Computed values

According to DD-RSH-CAM, S substituting for O (4-fold site) in orthorhombic CaZrO3 (space group Pnma) (1 in 24) has a calculated widest band gap in the vicinity of the Fermi level of 5.761 eV and a calculated HOMO-LUMO energy gap ΔEHL of 5.761 eV.
At the HSE06+D3(BJ) level, HfTiSe4 (space group P-3m1) shows a calculated widest band gap in the vicinity of the Fermi level of 0.234 eV and a calculated HOMO-LUMO energy gap ΔEHL of 0.234 eV.
According to r2SCAN, nickel incorporated on the rhodium sublattice in a sheet of RhSbS3 (1 out of 8) (remark: doubtful: the moment doesn't fit the electron count, so bands are partly filled on this k-mesh) has a calculated widest band gap in the vicinity of the Fermi level of 0.440 eV and a calculated HOMO-LUMO energy gap ΔEHL of 0.000 eV.
At the PBE0 level, nitrogen incorporated on the oxygen sublattice (3-fold site) in β-CoSO4 (1 out of 32) (remark: not the ground state; doubtful) shows a calculated widest band gap in the vicinity of the Fermi level of 2.882 eV.